| crystal | symmetry | system | functional | remark | result | observed |
|---|---|---|---|---|---|---|
| Al3GaO4 | C2 | +2% (001) biaxial strain, out-of-plane dimension fixed | r²SCAN | doubtful | electron effective mass 0.88 electron masses | - |
| H2MnO2 | C2/m | - | rev-vdW-DF2 | - | lattice constant a 5.722 Å; lattice constant b 3.317 Å; lattice constant c 4.626 Å; density 3.365 g/cm³; mean distance to the nearest neighbour 1.222 Å; β of the conventional cell 90.22 ° | H2MnO2 (P-3m1): density 3.258 g/cm³ |
| LuAsO3 | R3m | - | MACE-MPA-0 (machine-learned potential) | - | volume 16.6 Å³ per atom | - |
| PdCu2Te6 | P-31m | - | r²SCAN | - | density of states within about 0.2 eV of the Fermi level 0.507 states/eV per atom | - |